First-principles data

formula & symmetry & method & computed bandgap energy [eV] \\
\hline
Mg2Cd4S2TeSe3 & C2 & DFT-HSE06 & 0.79 \\